Simulation summary

* Rb3W2Cl9 (P63/mmc): r²SCAN+U+rVV10 magnitude of the W spin magnetic moment with spin-orbit coupling 1.73 Bohr magnetons
* TiLaSbO₆ (Pna2₁, No. 33): r²SCAN shifted to the HSE06 gap direct absorption edge (α = 1 μm⁻¹) 4.58 eV, calculated onset energy in excess of the band gap E_g 0.23 eV, direct absorption edge (α = 10 μm⁻¹) 4.93 eV, optical absorption coefficient for vertical transitions at a wavelength of 589 nm 0.00 per μm, ideal solar cell efficiency for a 0.5 μm thick absorber with direct absorption only 0.0 %
* W₅V₆Ta (Immm, No. 71): r²SCAN L* value 79, CIELAB a* 0.00, b* coordinate in CIELAB colour space 0.00, CIELAB chroma C* 0.00
* Sr2AgAl7 (P4mm): r²SCAN heat of formation -0.29 eV/atom